First-principles data

orthorhombic SnNi$_{4}$Ce in No. 65 by optB86b-vdW (remark: doubtful) -> density of states N(E) averaged over approximately E$_{F}$ ± 0.2 eV 1.472 states/eV per atom
tantalum disulphide (TaS$_{2}$), two-dimensional crystal, +1.5% biaxial strain in its plane by WC -> density of states N(E) averaged over approximately E$_{F}$ ± 0.2 eV 0.763 states/eV per atom, strain energy 6.681 meV/atom, mean in-plane stress (σ$_{xx}$ + σ$_{yy}$)/2 (negative in compression) 2.327 N/m